Calculations on Zr2RhZn (space group Fm-3m) with DFT (r2SCAN) yield a volume of 18.1 Å³/atom.
Calculations on Rb₂CdF₄ (space group I4/mmm) with r2SCAN+rVV10 yield a density of 4.50 g/cm³, an energy above competing phases of 1 meV/atom and a cohesive energy of 3.73 eV/atom.
Calculations on SiH₃Br (space group Cmc2₁) with CCSD(T) on pairs of molecules (with Hartree-Fock, MP2 and D4 for the rest) yield a lattice energy by CCSD(T) of 37.7 kJ/mol.
Calculations on WCoB (space group P6̄2m) with r2SCAN+rVV10 yield a largest atomic moment of 0.84 μB, a magnetisation of 0.00 T, a size of the spin polarisation at Fermi level of 0.0 % and a lead of parallel spins over the best other order of -9 meV per magnetic atom.
Calculations on LiCoF₄ (space group P2₁2₁2) with r2SCAN+U yield a calculated least direct gap of 2.36 eV.
With r2SCANh, we obtain for KLaF4 (space group I41/amd) a calculated band gap of 8.81 eV.
Calculations on Bi₂NiFeO₆ (space group P4mm) with r2SCAN+U yield a net moment of 0.00 μB/atom.
Calculations on Co₄Si (space group P3̄m1) with DFT (r2SCAN) yield a volume of 11.8 Å³/atom.